Simulation summary

[HSE06] Si₂N₂O [Cmc2₁], point defect v_Si, net spin 1 μB at charge -3 and 0 μB at charge -4 (remark: an unsure charge correction; such barriers missed their lab check, and real ones can be far lower): ΔEb for electron capture, q = -3 (classical, from potential energy curves along the configuration coordinate) = 0.33 eV, Marcus activation energy for electron capture by the defect in charge state -3 = 0.41 eV
[scalar-relativistic ωB97M-V] single gas-phase pair of neutral Se and In atoms, lowest electronic state found, classical scattering by the repulsive part of the potential, by centre-of-mass energy (remark: not checked against measurements): momentum-transfer cross section at 100 eV = 4.67 Å², momentum-transfer cross section at 300 eV = 3.00 Å², momentum-transfer cross section at 1000 eV = 1.69 Å², momentum-transfer cross section at 3000 eV = 0.882 Å²
[r2SCAN+rVV10] Cl/TiN(100) with 5.6 Cl atoms nm⁻² adsorbed on the originally clean surface, 0.71 nm² cell: mean atoms-in-molecules (AIM) charge by Bader partitioning for added Cl with Ti coordination number 1 = -0.56 e, average Cl-Ti distance for added Cl with 1 bonded Ti neighbors = 2.235 angstrom
[r2SCAN on HSE06 geometries] 4H-SiC, P_Si–v_Si complex, 4H polytype, charge -1, spin 1, on the hexagonal site of Si and the quasi-cubic site of Si, about Cs symmetry, nucleus: Si with 4 C at 1.83 to 1.92 Å, 1.83 Å from the atom with the most spin, mean of 2 alike: Voronoi spin population of the atom = 0.014 electrons
[r2SCAN-D4//ωB97X-D3(BJ)] gas-phase dissociation B(CH2Ph)Cl2 → BCl2 + CH2Ph (remark: not checked against measurements): ΔE_diss(0 K) = 3.55 eV
[PBEsol] Ca-substituted perovskite SrTiO₃ (4 Ca on Sr sites per 8 formula units), one quasi-random cell, stress-free, space group Pmm2, pseudocubic axes a ≤ b ≤ c, single domain at 0 K and fixed strain (remark: the same calculation in r2SCAN+rVV10 missed its lab check; the perovskite cell's tilts and polarity may come from its cation order; the cell is polar, so this may be a frozen ferroelectric's response; omits the quantum motion that keeps real SrTiO3 non-polar): effective k value along b over ±1 MV/cm = 184, field-induced polarization along b at 1 MV/cm = 16.22 μC cm⁻², energy storage density at 1 MV/cm along b = 6.23 J/cm³
[LAK] intermetallic La₂Rh₂Cd [P4/mbm], r2SCAN structure: ballistic-limit conductance per cross-sectional area, current crossing the (001) plane = 0.386 ×10¹⁵ S/m², ballistic-limit conductance per cross-sectional area, current crossing the (100) plane = 0.282 ×10¹⁵ S/m², ballistic-limit conductance per cross-sectional area, current crossing the (110) plane = 0.266 ×10¹⁵ S/m², ballistic-limit conductance per cross-sectional area, current crossing the (101) plane = 0.367 ×10¹⁵ S/m², ballistic-limit conductance per cross-sectional area, current crossing the (111) plane = 0.353 ×10¹⁵ S/m²
[r2SCAN-D4/SMD//B3LYP-D4 with no outer waters and a literature proton hydration energy] [Y(H₂O)₈]3+ = [Y(OH)(H₂O)₇]2+ + H+ (aqueous) (remark: the same calculation in ωB97M-V/SMD missed its lab check; the method's mean absolute error on like measurements is 4.0 log units): pK_a at 25 °C = 7.7